{"compound": "Mg5TiSn2", "space_group": "C222", "method": "PBEsol+DMFT", "maximum long-time d-shell magnetic moment in the paramagnetic phase [Bohr magnetons]": 0.950, "maximum instantaneous local moment of a d shell [Bohr magnetons]": 1.980, "ratio of the quasiparticle effective mass to the band mass": 1.560}
{"compound": "Ta₃Pd₂ intermetallic", "space_group": "#139", "system": "(001) plane strained biaxially by -1%", "method": "HSE06", "cell volume per atom [Å^3/atom]": 16.6}
{"compound": "CaClI", "space_group": "C2/m", "system": "-3% uniaxial strain along [001]", "method": "SevenNet-l3i5+D3(BJ) (machine-learned potential)", "strain energy [meV atom⁻¹]": 2.686, "tension-positive uniaxial stress [GPa]": -0.855}
{"compound": "potassium metagallate", "space_group": "#194", "method": "r2SCAN", "calculated E_g (direct) [eV]": 4.180}
{"compound": "aluminum gallium selenide (AlGaSe₅)", "space_group": "#82", "method": "PBEsol", "static dielectric constant": 20.6}
{"compound": "CoPt₃ intermetallic", "space_group": "#12", "system": "(001) plane strained biaxially by +3.6%", "method": "MEAM (force field)", "strain energy [meV atom⁻¹]": 34.42, "⟨σ_∥⟩ (tension positive) [GPa]": 10.95}
{"compound": "GeO₇Sc₂Sn", "space_group": "#8", "method": "MACE-MPA-0 (machine-learned potential)", "Debye temperature from elastic wave velocities [K]": 440.8}
{"compound": "Nb₄Au intermetallic", "space_group": "#87", "method": "LDA", "average DOS within approximately ±0.2 eV of the Fermi level [states/eV per atom]": 0.962}